Computed values

Task: estimate the r²SCAN result for pyrochlore yttrium pyrogermanate.
Answer: lattice thermal conductivity in its best direction at 300 K by the Boltzmann equation in r2SCAN 7.61 W/(m K) and rise in the lattice thermal conductivity in r2SCAN at 300 K with one isotope of each element 0.39 %

Task: estimate the r²SCAN+rVV10 result for CsCuZrS3 [Cmcm] (temperature: 300).
Answer: lattice thermal conductivity in its best direction at 300 K by the Boltzmann equation in r2SCAN 4.77 W/(m K), mean lattice thermal conductivity with one isotope of each element at 300 K by the Boltzmann equation in r2SCAN 3.14 W/(m K), share of the heat-carrying phonons' scattering that is by four-phonon collisions at 300 K by the Boltzmann equation in r2SCAN 12.3 %, free path beyond which half of the heat is carried at 300 K by the Boltzmann equation in r2SCAN 12.5 nm, lattice thermal conductivity along a at 300 K by the Boltzmann equation in r2SCAN 4.77 W/(m K) and lattice thermal conductivity along b at 300 K by the Boltzmann equation in r2SCAN 1.15 W/(m K)

Task: estimate the r²SCAN result for CaPbTe2 [R-3m] (temperature: 300).
Answer: lattice thermal conductivity in its best direction at 300 K by the Boltzmann equation in r2SCAN 1.40 W/(m K), mean lattice thermal conductivity with one isotope of each element at 300 K by the Boltzmann equation in r2SCAN 1.38 W/(m K), share of the heat-carrying phonons' scattering that is by four-phonon collisions at 300 K by the Boltzmann equation in r2SCAN 15.6 %, free path beyond which half of the heat is carried at 300 K by the Boltzmann equation in r2SCAN 15.6 nm, lattice thermal conductivity along a at 300 K by the Boltzmann equation in r2SCAN 1.36 W/(m K) and lattice thermal conductivity along b at 300 K by the Boltzmann equation in r2SCAN 1.36 W/(m K)

Task: estimate the r²SCAN+rVV10 result for CuHg2GaS4 [I-4].
Answer: lattice thermal conductivity in its best direction at 300 K by the Boltzmann equation in r2SCAN 0.92 W/(m K)

Task: estimate the r²SCAN result for CaTeO4 (calcium tellurate) [Pbcn].
Answer: lattice thermal conductivity in its best direction at 300 K by the Boltzmann equation in r2SCAN 7.73 W/(m K)

Task: estimate the r²SCAN result for Cd3ZnO4 [Pmn21].
Answer: lattice thermal conductivity in its best direction at 300 K by the Boltzmann equation in r2SCAN 8.24 W/(m K)

Q: What does r²SCAN+rVV10 give for zinc-blende magnesium telluride?
A: The lattice thermal conductivity in its best direction at 300 K by the Boltzmann equation in r2SCAN is 15.24 W/(m K).

Q: What does r²SCAN give for Mg2GeO4 (magnesium orthogermanate) [Imma]?
A: The lattice thermal conductivity in its best direction at 300 K by the Boltzmann equation in r2SCAN is 22.98 W/(m K) and the rise in the lattice thermal conductivity in r2SCAN at 300 K with one isotope of each element is 2.88 %.

Q: What does r²SCAN give for Hg2ZnS3 [Cmc21]?
A: The lattice thermal conductivity in its best direction at 300 K by the Boltzmann equation in r2SCAN is 0.99 W/(m K).

Q: What does r²SCAN give for Ba3CoO5 [P4/ncc] (temperature: 300, grain: 50) (remark: without scattering by spins)?
A: The lattice thermal conductivity in its best direction at 300 K by the Boltzmann equation in r2SCAN is 1.29 W/(m K), the mean lattice thermal conductivity with one isotope of each element at 300 K by the Boltzmann equation in r2SCAN is 1.27 W/(m K), the lattice thermal conductivity along a at 300 K by the Boltzmann equation in r2SCAN is 1.25 W/(m K), the lattice thermal conductivity along b at 300 K by the Boltzmann equation in r2SCAN is 1.25 W/(m K) and the lattice thermal conductivity along c at 300 K by the Boltzmann equation in r2SCAN is 1.29 W/(m K).

Q: What does r²SCAN+rVV10 give for ZnBe2Te3 [Imm2] (temperature: 300)?
A: The lattice thermal conductivity in its best direction at 300 K by the Boltzmann equation in r2SCAN is 25.01 W/(m K), the mean lattice thermal conductivity with one isotope of each element at 300 K by the Boltzmann equation in r2SCAN is 23.74 W/(m K), the share of the heat-carrying phonons' scattering that is by four-phonon collisions at 300 K by the Boltzmann equation in r2SCAN is 8.2 %, the free path beyond which half of the heat is carried at 300 K by the Boltzmann equation in r2SCAN is 162.3 nm, the lattice thermal conductivity along a at 300 K by the Boltzmann equation in r2SCAN is 25.01 W/(m K) and the lattice thermal conductivity along b at 300 K by the Boltzmann equation in r2SCAN is 19.39 W/(m K).

Q: What does r²SCAN give for TlYTe4 [P4/nbm]?
A: The lattice thermal conductivity in its best direction at 300 K by the Boltzmann equation in r2SCAN is 0.78 W/(m K) and the rise in the lattice thermal conductivity in r2SCAN at 300 K with one isotope of each element is 0.54 %.

Q: What does r²SCAN give for BeInAlTe4 [I-4]?
A: The lattice thermal conductivity in its best direction at 300 K by the Boltzmann equation in r2SCAN is 5.59 W/(m K).

Task: estimate the r²SCAN result for ScGa3N4 [Cm].
Answer: lattice thermal conductivity in its best direction at 300 K by the Boltzmann equation in r2SCAN 80.80 W/(m K)

Task: estimate the r²SCAN+rVV10 result for AgZn2InTe4 [I-4] (temperature: 300).
Answer: lattice thermal conductivity in its best direction at 300 K by the Boltzmann equation in r2SCAN 3.89 W/(m K), mean lattice thermal conductivity with one isotope of each element at 300 K by the Boltzmann equation in r2SCAN 3.79 W/(m K), share of the heat-carrying phonons' scattering that is by four-phonon collisions at 300 K by the Boltzmann equation in r2SCAN 21.8 %, free path beyond which half of the heat is carried at 300 K by the Boltzmann equation in r2SCAN 138.6 nm, lattice thermal conductivity along a at 300 K by the Boltzmann equation in r2SCAN 3.89 W/(m K) and lattice thermal conductivity along b at 300 K by the Boltzmann equation in r2SCAN 3.89 W/(m K)

Task: estimate the r²SCAN result for AlGeP [P3m1].
Answer: lattice thermal conductivity in its best direction at 300 K by the Boltzmann equation in r2SCAN 54.84 W/(m K)

Q: What does r²SCAN give for Si2BP [I-42d]?
A: The lattice thermal conductivity in its best direction at 300 K by the Boltzmann equation in r2SCAN is 164.79 W/(m K).

Task: estimate the r²SCAN result for OsSn [P213].
Answer: lattice thermal conductivity in its best direction at 300 K by the Boltzmann equation in r2SCAN 3.41 W/(m K)

Q: What does r²SCAN give for Cu2MgIn2S5 [C2221] (temperature: 300)?
A: The lattice thermal conductivity in its best direction at 300 K by the Boltzmann equation in r2SCAN is 6.30 W/(m K), the mean lattice thermal conductivity with one isotope of each element at 300 K by the Boltzmann equation in r2SCAN is 5.88 W/(m K), the share of the heat-carrying phonons' scattering that is by four-phonon collisions at 300 K by the Boltzmann equation in r2SCAN is 15.2 %, the free path beyond which half of the heat is carried at 300 K by the Boltzmann equation in r2SCAN is 172.9 nm, the lattice thermal conductivity along a at 300 K by the Boltzmann equation in r2SCAN is 5.27 W/(m K) and the lattice thermal conductivity along b at 300 K by the Boltzmann equation in r2SCAN is 5.99 W/(m K).

Task: estimate the r²SCAN result for Zn2TeS [Cm].
Answer: lattice thermal conductivity in its best direction at 300 K by the Boltzmann equation in r2SCAN 12.24 W/(m K) and rise in the lattice thermal conductivity in r2SCAN at 300 K with one isotope of each element 4.8 %

Q: What does r²SCAN give for CuMg2GaSe4 [I-4] (temperature: 300, grain: 20)?
A: The lattice thermal conductivity in its best direction at 300 K by the Boltzmann equation in r2SCAN is 6.50 W/(m K), the mean lattice thermal conductivity with one isotope of each element at 300 K by the Boltzmann equation in r2SCAN is 6.60 W/(m K), the share of the heat-carrying phonons' scattering that is by four-phonon collisions at 300 K by the Boltzmann equation in r2SCAN is 16.0 %, the free path beyond which half of the heat is carried at 300 K by the Boltzmann equation in r2SCAN is 125.5 nm, the lattice thermal conductivity along a at 300 K by the Boltzmann equation in r2SCAN is 6.50 W/(m K) and the lattice thermal conductivity along b at 300 K by the Boltzmann equation in r2SCAN is 6.50 W/(m K).

Task: estimate the r²SCAN+rVV10 result for CdZnSe2 [P-4m2].
Answer: lattice thermal conductivity in its best direction at 300 K by the Boltzmann equation in r2SCAN 6.92 W/(m K)

Q: What does r²SCAN give for GaN (gallium(III) nitride)?
A: The lattice thermal conductivity in its best direction at 300 K by the Boltzmann equation in r2SCAN is 232.45 W/(m K).

Task: estimate the r²SCAN+rVV10 result for chalcopyrite MgGeSb2.
Answer: lattice thermal conductivity in its best direction at 300 K by the Boltzmann equation in r2SCAN 8.11 W/(m K)

Q: What does r²SCAN give for SrCaLaBiO6 [P21] (temperature: 300)?
A: The lattice thermal conductivity in its best direction at 300 K by the Boltzmann equation in r2SCAN is 2.06 W/(m K), the mean lattice thermal conductivity with one isotope of each element at 300 K by the Boltzmann equation in r2SCAN is 2.00 W/(m K), the share of the heat-carrying phonons' scattering that is by four-phonon collisions at 300 K by the Boltzmann equation in r2SCAN is 16.2 %, the free path beyond which half of the heat is carried at 300 K by the Boltzmann equation in r2SCAN is 36.2 nm, the lattice thermal conductivity along a at 300 K by the Boltzmann equation in r2SCAN is 1.98 W/(m K) and the lattice thermal conductivity along b at 300 K by the Boltzmann equation in r2SCAN is 1.96 W/(m K).

Task: estimate the r²SCAN result for columbite-type MgV2O6 [Pbcn].
Answer: lattice thermal conductivity in its best direction at 300 K by the Boltzmann equation in r2SCAN 7.05 W/(m K)

Task: estimate the r²SCAN result for GaAlN2 [Pna21] (temperature: 300).
Answer: lattice thermal conductivity in its best direction at 300 K by the Boltzmann equation in r2SCAN 109.07 W/(m K), mean lattice thermal conductivity with one isotope of each element at 300 K by the Boltzmann equation in r2SCAN 112.68 W/(m K), share of the heat-carrying phonons' scattering that is by four-phonon collisions at 300 K by the Boltzmann equation in r2SCAN 2.0 %, free path beyond which half of the heat is carried at 300 K by the Boltzmann equation in r2SCAN 798.9 nm, lattice thermal conductivity along a at 300 K by the Boltzmann equation in r2SCAN 107.67 W/(m K) and lattice thermal conductivity along b at 300 K by the Boltzmann equation in r2SCAN 107.86 W/(m K)

Q: What does r²SCAN give for Cd4Ta2O9 [P-3c1]?
A: The lattice thermal conductivity in its best direction at 300 K by the Boltzmann equation in r2SCAN is 3.65 W/(m K).

Task: estimate the r²SCAN+rVV10 result for AgInTeSe [Cc] (temperature: 300).
Answer: lattice thermal conductivity in its best direction at 300 K by the Boltzmann equation in r2SCAN 1.04 W/(m K), mean lattice thermal conductivity with one isotope of each element at 300 K by the Boltzmann equation in r2SCAN 0.93 W/(m K), share of the heat-carrying phonons' scattering that is by four-phonon collisions at 300 K by the Boltzmann equation in r2SCAN 34.8 %, free path beyond which half of the heat is carried at 300 K by the Boltzmann equation in r2SCAN 29.7 nm, lattice thermal conductivity along a at 300 K by the Boltzmann equation in r2SCAN 0.91 W/(m K) and lattice thermal conductivity along b at 300 K by the Boltzmann equation in r2SCAN 0.87 W/(m K)

Task: estimate the r²SCAN result for Gd4AsSe3 [R-3m] (temperature: 300) (remark: without scattering by electrons or spins; metallic, and in good metals electrons carry most of the heat; the lattice part leaves out scattering by electrons, so may be too high).
Answer: lattice thermal conductivity in its best direction at 300 K by the Boltzmann equation in r2SCAN 15.17 W/(m K), mean lattice thermal conductivity with one isotope of each element at 300 K by the Boltzmann equation in r2SCAN 15.42 W/(m K), lattice thermal conductivity along a at 300 K by the Boltzmann equation in r2SCAN 15.17 W/(m K), lattice thermal conductivity along b at 300 K by the Boltzmann equation in r2SCAN 15.17 W/(m K) and lattice thermal conductivity along c at 300 K by the Boltzmann equation in r2SCAN 14.96 W/(m K)

Task: estimate the r²SCAN result for Sr2CaLa2Ti3O12 [P1].
Answer: lattice thermal conductivity in its best direction at 300 K by the Boltzmann equation in r2SCAN 1.51 W/(m K)

Q: What does r²SCAN give for Bi2GeO5 [Cmc21]?
A: The lattice thermal conductivity in its best direction at 300 K by the Boltzmann equation in r2SCAN is 1.90 W/(m K).